Computed values

| formula | symmetry | system | method | remark | result |
|---|---|---|---|---|---|
| RbScCoF6 | Imma | - | PBE+U | - | largest spin moment on one atom 2.790 μB |
| MgHgSe2 | R3m | at a pressure of 4.5 GPa | GGA-PBE | - | mean electron effective mass 0.06 electron masses |
| Li2VNbO6 | R-3 | - | GGA-PBE | - | density 4.173 g/cm³; mean distance to the nearest neighbour 1.924 Å; lattice constant a 5.139 Å; lattice constant c 13.24 Å; mean distance from the V site to its 6 nearest neighbours 1.887 Å |
| Ti2V2Mn2FeCo | P4mm | -1% uniaxial deformation along [001] | GGA-PBEsol | - | lattice constant a 4.082 Å; lattice constant c 5.710 Å; density 7.371 g/cm³; mean distance to the nearest neighbour 2.467 Å; shortest distance from Co to its first shell of neighbours 2.491 Å; longest distance from Co to its first shell of neighbours 2.954 Å |
| WAsBr | - | freestanding sheet, under an in-plane biaxial strain of +0.5% | BLYP | doubtful | ionization potential 5.43 eV |
| VW3CN3 | Cm | - | PET-OMAD-S (machine-learned potential) | - | shear modulus (Hill average) 117.4 GPa; Young's modulus (Hill average) 310.6 GPa |
| PbGe2 | P3m1 | - | PW91 | doubtful: it includes the strain energy of another functional's geometry | formation energy 0.21 eV per atom |
| wurtzite indium(III) phosphide | P63mc | at a pressure of 1.5 GPa | GGA-PBE | - | change in volume -2.350 % |